Computed values

DFT (PBEsol) run on AlGa3CO4 in Cc, No. 9 finished: harmonic mean of the directional hole effective masses = 1.002 mₑ, shear modulus (VRH average) = 56.74 GPa, polycrystalline Young's modulus (Hill) = 146.7 GPa, highest zone-center phonon frequency of the computed cell = 819.6 1/cm, alloy formation enthalpy from the Cmc21 parent compounds Al4CO4 and Ga4CO4 = 4.638 meV/atom, Poisson's ratio (Voigt–Reuss–Hill average) = 0.293
rVV10 run on TiSn3Se8 in P2/m, No. 10, uniaxial strain ∥ [100]: +3.6% finished: electronic DOS in a window of about ±0.4 eV centered on the Fermi energy = 0.376 states/eV per atom, elastic strain energy = 7.747 meV/atom, tension-positive uniaxial stress = 2.607 GPa
DD-RSH-CAM run on CdZn3Te2S2 in Amm2, No. 38 finished: theoretical band gap Eg = 1.76 eV
OFR2 run on L21 NbFe2Al, (110) plane strained biaxially by -2% finished: average volume per atom = 12.2 Å3/atom
MACE-MPA-0 (machine-learned potential) run on Sr6InGa2Si3 in C2 finished: polycrystalline transverse sound velocity = 2.396 km/s, Debye temperature derived from elastic moduli = 253.4 K
PBEsol+DMFT run on W4Nb3 in R-3m, No. 166 finished: largest persistent d-electron local moment in the paramagnet = 0.057 μ_B, maximum equal-time d-shell moment = 1.710 μ_B, ratio of the quasiparticle effective mass to the band mass = 1.034
DFT (PBEsol) run on CaPdP in P63/mmc (remark: without LO-TO splitting) finished: top zone-centre optical mode = 343 1/cm
PET-OMAD-S (machine-learned potential) run on Al3B3P4As2 in P3m1, No. 156 finished: ΔEf = -0.15 eV per atom
TM run on Ca2OTe in I-42d finished: harmonic mean of the directional hole effective masses = 1.842 mₑ
PET-MAD-S 1.6 (machine-learned potential) run on SrIn5 in P6/mmm, No. 191, +2.25% shear, axes [11-20] and [0001] finished: lowest optical-branch frequency at the BZ center (negative for an imaginary mode) = 45.98 1/cm
DFT (r2SCAN) run on LiZrCu4 in F-43m, No. 216, +4.5% shear, axes [110] and [001] finished: electronic DOS in a window of about ±0.2 eV centered on the Fermi energy = 0.551 states/eV per atom, elastic strain energy = 5.854 meV/atom, τ_shear = 2.959 GPa
rigid-ion Morse (force field) run on rocksalt SrO, +2.4% shear, axes [001] and [110] finished: elastic strain energy = 0.870 meV/atom, τ_shear = 0.682 GPa